First-principles data

* bilayer of H-MoSTe (S-Mo-Te from the bottom) on H-MoSTe (Te-Mo-S from the bottom) with its upper layer shifted 5/12 of the cell's long diagonal from AbA AbA stacking, sites lettered from the bottom, anions in capitals, AbA BcB is at 1/3: r2SCAN+rVV10 (remark: not checked against measurements) energy relative to AbA BcB stacking 10.14 meV per unit cell, interlayer spacing between the facing atomic planes 3.056 Å, electrostatic potential step (vacuum above minus below) -51.8 mV
* bilayer MoSSe in AbA/AbA stacking with the Se planes facing (bottom layer S-Mo-Se, top layer Se-Mo-S, read upward), +4% in-plane biaxial strain, sites labeled bottom to top, uppercase for anions and lowercase for cations: LDA (remark: not checked against measurements) energy relative to AbA BcB stacking 80.62 meV per unit cell, interlayer spacing between the facing atomic planes 3.802 Å